Simulation summary

Si-terminated IrSi(011) with H at the transition state for inward diffusion, axes b < a < c, the most weakly bound atom of an adsorbed layer of 10.2 H atoms/nm² (8 per cell), with the others left on the surface, between its most stable site up to 2.15 Å deep and that 2.15 to 4.3 Å deep by rev-vdW-DF2 (remark: a whole plane shifted sideways, so it may depend on the slab's size) -> Δr<sub>max</sub> of the host atoms (due to all H in the cell) 0.47 Å, elastic energy stored in the cell's host lattice by all its hydrogen atoms 1.10 eV
bare Cu(111) surface, ordered monolayer of the amine C6H7N (R-NH2 → RNH2*, R = phenyl), coverage 5.21 molecules nm⁻², 2 per surface cell by r²SCAN+rVV10 on rev-vdW-DF2 geometries (remark: this kind of calculation missed its lab check; such changes were mostly too negative; not every molecule is bonded to the surface) -> work function change upon coating -1.11 eV
gaseous SnH(NHMe2), name: (dimethylamine)hydridotin by ωB97M-V//ωB97X-D3(BJ) (remark: not checked against measurements) -> adiabatic electron affinity (AEA) with the anion as a loose complex of fragments 0.54 eV
Pt5GaP in P4/mmm, r2SCAN structure by r²SCAN (remark: the lattice has imaginary phonons at 295 K in one or more functionals) -> ρ₀λ product along a (constant mean free path approximation) 41.7 ×10⁻¹⁶ Ω m², (ρ₀λ)_c, constant mean free path 31.8 ×10⁻¹⁶ Ω m², ρλ product (constant mean free path, from the direction-averaged conductivity) 37.8 ×10⁻¹⁶ Ω m²
amorphous indium gallium zinc oxide with an atomic ratio of In:Ga:Zn = 1:1:2, O atom (neighbours Ga at 1.91 Å (which has 4 O), Zn at 1.93 Å (3 O), Zn at 2.17 Å (4 O), In at 2.58 Å (6 O); 2.42 Å from the defect) at interstitial H (charge 0; as H on metal; nearest metals Zn at 1.8 Å, Zn at 1.8 Å, Ga at 2.5 Å, Zn at 2.9 Å and Zn at 3.0 Å) by HSE06 on r²SCAN geometries (remark: a learned potential made the glass; the structure isn't a minimum in HSE06; this form is never the stable one in HSE06) -> ¹⁷O isotropic hfcc -34.9 MHz, smallest-magnitude principal component of the oxygen-17 hyperfine interaction -14.8 MHz, intermediate-magnitude principal value of the ¹⁷O hyperfine tensor -15.1 MHz, principal value of A(¹⁷O) with the largest magnitude -74.8 MHz
an isolated pair of neutral Be and W atoms, lowest electronic state found by scalar-relativistic r²SCAN -> energy of the highest occupied orbital at an internuclear distance of 1 Å -3.95 eV, energy of the highest occupied orbital at an internuclear distance of 1.1 Å -4.08 eV, energy of the highest occupied orbital at an internuclear distance of 1.2 Å -4.22 eV, energy of the highest occupied orbital at an internuclear distance of 1.3 Å -4.92 eV, energy of the highest occupied orbital at an internuclear distance of 1.4 Å -5.18 eV, energy of the highest occupied orbital at an internuclear distance of 1.5 Å -5.04 eV
hydroxylated monoclinic ZrO<sub>2</sub>(-111) surface (4.5 bridging OH/nm²), O atom (in C5H7O2; bonded to C, and to 2 Zr of the surface) of reacted acetylacetone (enol) (split into C5H7O2 (on Zr) and H (on O)), adsorbate coverage of 0.75 per nm² by PBEsol ΔSCF on r²SCAN+rVV10 geometries (remark: not checked against measurements; other products may be lower) -> O 1s binding energy minus that of O bonded to C in gaseous acetylacetone -0.81 eV
amorphous oxide of In and Zn in the atomic ratio 2:1, Zn atom (bonded to 4 O; 3.45 Å from the defect) at an O vacancy (charge 0; the missing O was bonded to 2 In and 2 Zn; nearest metals In at 1.7 Å, Zn at 2.2 Å, In at 2.4 Å, Zn at 2.6 Å and Zn at 3.3 Å) by r²SCAN (remark: not checked against measurements; a learned potential made the glass; with the core hole its sign may differ) -> initial-state zinc 1s core-electron binding energy minus its mean value in the film without defects -0.10 eV, initial-state ΔBE(Zn 1s) vs. the same atom without the defect -0.01 eV
atomic F adsorbed on bare NiSi(010), in the setting Pnma, whose b is the shortest axis, 0.89 adsorbates per nm² by rev-vdW-DF2 (remark: not checked against measurements; may include a relaxation of the slab itself; the thin slab distorts; the surface is metastable, as it has a lower form) -> energy of adsorption, negative when adsorption is favorable -5.59 eV, E<sub>ads</sub> (vs. ½ F<sub>2</sub>) -4.41 eV
amorphous indium gallium zinc oxide with an atomic ratio of In:Ga:Zn = 1:3:6, H atom (neighbours Zn at 1.64 Å (which has 3 O), Zn at 1.68 Å (3 O); nearest O at 2.85 and 2.92 Å) at an O vacancy holding two H (charge +1; as two H on metals; the missing O was bonded to 4 Zn; nearest metals Zn at 1.8 Å, Zn at 2.1 Å, Zn at 2.5 Å, Zn at 2.8 Å and Ga at 3.4 Å) by LAK on r²SCAN geometries (remark: a learned potential made the glass; the structure isn't a minimum in HSE06; this form is never the stable one in HSE06) -> integrated s spin density within the atom's PAW sphere 0.001 electrons
bixbyite In<sub>2</sub>O<sub>3</sub>, Ge interstitial migration, path: the lowest for long-range travel, charge +4 by PBEsol (remark: depends on the cell's size; a rival form or path lies close; not checked against measurements) -> pressure derivative of the migration barrier, dE_m/dP -4.2 Å^3, rate of change of the diffusion barrier with equibiaxial tensile strain in the (001) plane, lowest value over orientations -156 meV/%, highest slope of migration energy vs. tensile biaxial strain in the (001) plane among hop orientations 178 meV/%, min. dE_m/dε over orientations (uniaxial stress ∥ [110], tensile ε > 0) -90 meV/%, upper limit over orientations of the slope of hopping barrier versus tensile strain, uniaxial loading along [110] 186 meV/%
polar orthorhombic (Pca21) Hf0.5Zr0.5O2 with Sc on 12.5% of the cation sites and compensating vacancies on 3.12% of the O sites, (111) film at 0% biaxial strain, one quasi-random Hf14Zr14Sc4O62 cell, single domain, axis 1 the long one and 3 along the polarization as counted from fluorite by LDA (remark: not checked against measurements; the polar phase is strongly distorted) -> elastic tensor component C<sub>11</sub> 353 GPa, elastic tensor component C<sub>22</sub> 417 GPa, elastic tensor component C<sub>33</sub> 420 GPa, elastic tensor component C<sub>23</sub> 143 GPa, elastic tensor component C<sub>13</sub> 115 GPa, elastic tensor component C<sub>12</sub> 147 GPa
wurtzite AlN in P63mc, W on Al's site, charge +3, no free-carrier scattering, 1e20 defects/cm³, averaged over directions by PBEsol (partly with r²SCAN force constants) + T-matrix and Boltzmann transport (remark: the same calculation in r2SCAN missed its lab check on dopants that give free carriers; the defect's scattering is probably a little low) -> lattice thermal conductivity κ<sub>L</sub> at room temperature including only the force-constant perturbation of the defect 181 W/(m·K)
clean rutile TiO<sub>2</sub>(110) surface, reaction Ti(hfac)* + Hhfac(g) → Ti(hfac)2* + H* (on O) at a top Ti atom (originally bonded to 5 O), 1.15 nm² surface cell by r²SCAN+rVV10 (remark: not checked against measurements; a state may be metastable; sensitive to the slab's thickness) -> energy of reaction for ligand uptake -0.80 eV
gas-phase reaction MoO2Cl2 + C6H5OH → MoO2(OC6H5)Cl + HCl, second reactant: a molecular model of a phenolic hydroxyl; surface modeled: an oxidised carbon mask, or a resist by ωB97X-D3(BJ) -> molar reaction entropy Δ<sub>r</sub>S at T = 298 K and p = 1 bar -19.6 J/(mol K), zero-point energy correction to the reaction enthalpy -12.1 kJ mol⁻¹
gas-phase reaction HfCp2Cl2 + B(OH)(OSiH3)2 → Hf(OB(OSiH3)2)CpCl2 + CpH, second reactant: a molecular model of boron's hydroxyl; surface modeled: silica by ωB97X-D3(BJ) -> new Hf–O bond length in the first product 1.94 Å, Mayer's bond order for the new hafnium-oxygen bond in the first-listed product 0.99, Hirshfeld charge of Hf in the first product 0.65 e, r_H–C (new bond in product 2) 1.11 Å, MBO of the newly formed H–C bond in product 2 0.92